First-principles data

Mg3Zn2S2SeTe2 (Cm) by HSE06 (remark: doubtful: it includes the strain energy of another functional's geometry) => E_mix (ref. Zn5S2SeTe2 and Mg5S2SeTe2, both Cm) 36.72 meV/atom